Formula; Symmetry; System; Functional; Result
BaZnAg3; I4mm; -; r2SCAN; DOS near E_F (about ±0.2 eV) 0.383 states/eV per atom
rhombohedral alite (tricalcium silicate); -; under uniaxial strain of +1% in the [0001] direction; rigid-ion Morse (force field); "strain energy 0.543 meV atom⁻¹; uniaxial stress (+ tensile, − compressive) 1.241 GPa"